- hexagonal barium iridium telluride (BaIrTe) (P-6m2): optB86b-vdW (remark: doubtful) ⟨v<sub>F</sub>⟩ 3.416 10⁵ m/s
- tetragonal intermetallic Sc<sub>2</sub>NiPd (P4/mmm): HISS ⟨v<sub>F</sub>⟩ 7.930 10⁵ m/s
- tetragonal intermetallic NbVPd<sub>2</sub> (P4/mmm): AM05 (remark: doubtful) ⟨v<sub>F</sub>⟩ 4.025 10⁵ m/s
- LaInZnSn (Pmmm): r2SCAN+SOC (remark: doubtful) ⟨v<sub>F</sub>⟩ 6.442 10⁵ m/s
- cubic intermetallic HgYAuGa (F-43m): WC (remark: doubtful) ⟨v<sub>F</sub>⟩ 8.544 10⁵ m/s
- tetragonal intermetallic Sn<sub>2</sub>CuIn (P4/mmm): HSE03 (remark: doubtful) ⟨v<sub>F</sub>⟩ 11.03 10⁵ m/s
- tetragonal intermetallic PtNiCu<sub>2</sub> (I-4m2): DFT-PBEsol (remark: doubtful) ⟨v<sub>F</sub>⟩ 1.880 10⁵ m/s
- tetragonal intermetallic BaSrLi (I4mm): r2SCAN+rVV10 (remark: doubtful) ⟨v<sub>F</sub>⟩ 2.822 10⁵ m/s